DFT results

At the harmonic transition-state theory on r2SCAN+rVV10//rev-vdW-DF2 level, the reaction Ru(Me-amd)2(CO)2* + O* → Ru(CH3NC(CH3)NCH2)(Me-amd)(CO)2* + OH* on Ru(10-15) (Me-amd: N,N'-dimethylacetamidinate) (remark: the same calculation in rev-vdW-DF2 missed its lab check on barriers) shows a lg(k_f/s⁻¹) at 200 °C, site-normalised, unit coverages of -6.2, a lg(k_f/s⁻¹) at 300 °C, site-normalised, unit coverages of -2.8, a lg(k_f/s⁻¹) at 400 °C, site-normalised, unit coverages of -0.4 and a log10 of the reverse reaction rate per site in s⁻¹ at unit coverages and 300 °C of -3.6.